DFT results

Q: What does HSE06 hybrid DFT give for Rb8SeSTe2 (P2/m, No. 10) (remark: doubtful: it includes the strain energy of another functional's geometry)?
A: The energy relative to the composition-weighted average of Rb4SeTe and Rb4STe in their R-3m forms is 0.610 meV per atom.